When tetragonal nickel copper germanide Ni$_{15}$Cu$_4$Ge (P4/mmm) is calculated with r2SCAN, the plasma frequency is 4.01 eV, the rms electron group velocity at E$_F$ is 3.05 ×10⁵ m/s, the λ × ρ$_0$ is 11.7 ×10⁻¹⁶ Ω m², the smallest principal plasma frequency is 3.61 eV, the maximum plasma energy ħω_p is 4.19 eV and the ρ × λ (best axis) is 10.4 ×10⁻¹⁶ Ω m².